First-principles data

With AM05, we obtain for fluorite CdF<sub>2</sub> (under biaxial strain of +0.8% in the (111) plane) a computed E<sub>g</sub> of 2.83 eV. When unstrained CdF2 (cubic fluorite, Fm-3m) is measured, the band gap is 8.0 eV.

Calculations on Al<sub>2</sub>GaInN<sub>4</sub> (space group I-4) (uniaxial strain ∥ [100]: -1.2%) with PBE0@PBE yield a computed E<sub>g</sub> of 4.10 eV.